Simulation summary

When dissociative electron attachment to gas-phase ReO$_{2}$Cl yielding ReOCl⁻ + O is calculated with CCSD(T)//ωB97X-D3(BJ) (remark: not checked against measurements; some of this molecule's thresholds have a large triples correction), the thermochemical threshold at 0 K is 4.62 eV.

When the gas-phase dissociative ionization e⁻ + MgCl(NMe2) → Mg(NMe2) + Cl⁺ + 2 e⁻ is calculated with B2GP-PLYP-D3(BJ)//ωB97X-D3(BJ) (remark: not checked against measurements), the thermochemical threshold at 0 K is 17.64 eV.

We ran CCSD(T)//ωB97X-D3(BJ) on the gas-phase dissociative ionization e⁻ + CH3F → CH3⁺ + F + 2 e⁻ and found that its thermochemical threshold at 0 K is 14.48 eV.

We ran B2GP-PLYP-D3(BJ)//ωB97X-D3(BJ) on the reaction InH$_{2}$(OH$_{2}$)(g) + e⁻ → InH(OH$_{2}$)⁺(g) + H⁻(g) + e⁻ (remark: not checked against measurements) and found that its thermochemical threshold at 0 K is 8.05 eV.

When the gas-phase ion-pair formation e⁻ + YH(NHMe)2 → Y(NHMe)2⁺ + H⁻ + e⁻ is calculated with CCSD(T)//ωB97X-D3(BJ) (remark: not checked against measurements), the thermochemical threshold at 0 K is 7.65 eV.

We ran PBE0-D3(BJ)//ωB97X-D3(BJ) on the gas-phase dissociative ionization e⁻ + PH2(tBu) → PH2 + tBu⁺ + 2 e⁻ (remark: not checked against measurements) and found that its thermochemical threshold at 0 K is 9.35 eV.

We ran r²SCAN-D4//ωB97X-D3(BJ) on the Cr(PF$_{3}$)$_{2}$⁺ + PF$_{3}$⁻ channel in the electron-impact ion-pair dissociation of gas-phase Cr(PF$_{3}$)$_{3}$ (remark: not checked against measurements; a ground state's spin is unsure) and found that its thermochemical threshold at 0 K is 7.26 eV.

We ran r²SCAN-D4//ωB97X-D3(BJ) on dissociative ionization of gas-phase GeHFCl by electron impact to give GeHCl⁺ + F + 2e⁻ (remark: not checked against measurements) and found that its thermochemical threshold at 0 K is 13.26 eV.

When NH$_{2}$⁻ formation from SnCl(NH$_{2}$)$_{2}$ by gas-phase DEA with loss of neutral SnCl(NH$_{2}$) is calculated with r²SCAN-D4//ωB97X-D3(BJ) (remark: not checked against measurements), the thermochemical threshold at 0 K is 0.70 eV.

When gas-phase dissociative attachment (e + GeCl$_{2}$(OH$_{2}$) → H$_{2}$O + GeCl$_{2}$⁻) is calculated with B2GP-PLYP-D3(BJ)//ωB97X-D3(BJ) (remark: not checked against measurements), the thermochemical threshold at 0 K is -0.91 eV.

We ran B2GP-PLYP-D3(BJ)//ωB97X-D3(BJ) on the gas-phase dissociative electron attachment e⁻ + SiCpH2 → SiCpH + H⁻ (remark: not checked against measurements) and found that its thermochemical threshold at 0 K is 1.63 eV.

We ran PBE0-D3(BJ)//ωB97X-D3(BJ) on the reaction FeBr$_{2}$(CO)$_{2}$(g) + e⁻ → FeBr(CO)$_{2}$(g) + Br⁻(g) (remark: not checked against measurements; a ground state's spin is unsure) and found that its thermochemical threshold at 0 K is -0.55 eV.

We ran PBE0-D3(BJ)//ωB97X-D3(BJ) on the gas-phase dissociative ionization e⁻ + ZnHPh → ZnPh + H⁺ + 2 e⁻ (remark: not checked against measurements) and found that its thermochemical threshold at 0 K is 16.85 eV.

When dissociative ionization of gas-phase CrOF by electron impact to give CrO⁺ + F + 2e⁻ is calculated with r²SCAN-D4//ωB97X-D3(BJ) (remark: not checked against measurements), the thermochemical threshold at 0 K is 14.09 eV.

When the gas-phase reaction e + TiF$_{2}$Cl$_{2}$ → TiF$_{2}$Cl + Cl⁺ + 2e is calculated with ωB97M-V//ωB97X-D3(BJ) (remark: not checked against measurements), the thermochemical threshold at 0 K is 16.75 eV.

When the reaction SiF$_{2}$ClBr(g) + e⁻ → SiFClBr(g) + F⁻(g) is calculated with B2GP-PLYP-D3(BJ)//ωB97X-D3(BJ) (remark: not checked against measurements), the thermochemical threshold at 0 K is 3.26 eV.

When the SiF$_{3}$⁺ + NCO⁻ channel in the electron-impact ion-pair dissociation of gas-phase SiF$_{3}$(NCO) is calculated with r²SCAN-D4//ωB97X-D3(BJ) (remark: not checked against measurements), the thermochemical threshold at 0 K is 11.17 eV.

We ran r²SCAN-D4//ωB97X-D3(BJ) on the reaction LaCl$_{3}$(NH$_{3}$)(g) + e⁻ → LaCl$_{2}$(NH$_{3}$)(g) + Cl⁻(g) (remark: not checked against measurements) and found that its thermochemical threshold at 0 K is 1.92 eV.

When the gas-phase ion-pair formation e⁻ + MgCl(OtBu) → MgCl⁻ + OtBu⁺ (rearranged) + e⁻ is calculated with B2GP-PLYP-D3(BJ)//ωB97X-D3(BJ) (remark: not checked against measurements), the thermochemical threshold at 0 K is 8.49 eV.

We ran PBE0-D3(BJ)//ωB97X-D3(BJ) on the gas-phase dissociative electron attachment e⁻ + SnCl4(NMe3) → SnCl4⁻ + NMe3 (remark: not checked against measurements) and found that its thermochemical threshold at 0 K is -1.72 eV.

When the gas-phase dissociative ionization e⁻ + SnMe(NH2)2 → SnMe(NH2)⁺ + NH2 + 2 e⁻ is calculated with PBE0-D3(BJ)//ωB97X-D3(BJ) (remark: not checked against measurements), the thermochemical threshold at 0 K is 9.53 eV.

We ran ωB97M-V//ωB97X-D3(BJ) on the gas-phase dissociative electron attachment e⁻ + Zr(OMe)3(SMe) → Zr(OMe)2(SMe) + OCH3⁻ (remark: not checked against measurements) and found that its thermochemical threshold at 0 K is 3.42 eV.

When the gas-phase reaction e + CHF$_{2}$CHF → CHF$_{2}$CF + H⁺ + 2e (parent molecule: 1,2,2-trifluoroethyl radical) is calculated with ωB97M-V//ωB97X-D3(BJ) (remark: not checked against measurements), the thermochemical threshold at 0 K is 17.45 eV.

We ran B2GP-PLYP-D3(BJ)//ωB97X-D3(BJ) on the gas-phase ion-pair formation e⁻ + AlCl(NCO) → AlCl⁺ + NCO⁻ + e⁻ (remark: not checked against measurements) and found that its thermochemical threshold at 0 K is 8.83 eV.

We ran PBE0-D3(BJ)//ωB97X-D3(BJ) on the gas-phase dissociative ionization e⁻ + i-C4H10 → tBu⁺ + H + 2 e⁻ (parent molecule: isobutane) and found that its thermochemical threshold at 0 K is 10.59 eV.

When the gas-phase reaction e + ReOF$_{3}$ → ReF$_{3}$ + O⁺ + 2e is calculated with CCSD(T)//ωB97X-D3(BJ) (remark: not checked against measurements; a large triples correction), the thermochemical threshold at 0 K is 19.70 eV.

We ran ωB97M-V//ωB97X-D3(BJ) on the gas-phase dissociative ionization e⁻ + Mo(O2CH)2 → Mo(O2CH) + O2CH⁺ (rearranged) + 2 e⁻ (remark: not checked against measurements) and found that its thermochemical threshold at 0 K is 12.94 eV.

We ran CCSD(T)//ωB97X-D3(BJ) on the gas-phase dissociative electron attachment e⁻ + ZnH(OMe) → Zn(OMe)⁻ + H (remark: not checked against measurements) and found that its thermochemical threshold at 0 K is 1.77 eV.

When dissociative electron attachment to gas-phase OsOF$_{3}$ yielding OsF$_{3}$⁻ + O is calculated with r²SCAN-D4//ωB97X-D3(BJ) (remark: not checked against measurements), the thermochemical threshold at 0 K is 3.34 eV.

When the gas-phase dissociative ionization e⁻ + Pd(allyl)(OH) → Pd(OH) + allyl⁺ + 2 e⁻ is calculated with CCSD(T)//ωB97X-D3(BJ) (remark: not checked against measurements), the thermochemical threshold at 0 K is 11.14 eV.

We ran CCSD(T)//ωB97X-D3(BJ) on the reaction HOCH$_{2}$CH$_{2}$OH(g) + e⁻ → CH$_{2}$OH⁺(g) + CH$_{2}$OH⁻(g) + e⁻ (parent molecule: ethylene glycol) (remark: not checked against measurements) and found that its thermochemical threshold at 0 K is 11.31 eV.

When dissociative electron attachment to gas-phase MgF$_{2}$ yielding MgF⁻ + F is calculated with B2GP-PLYP-D3(BJ)//ωB97X-D3(BJ) (remark: not checked against measurements), the thermochemical threshold at 0 K is 4.65 eV.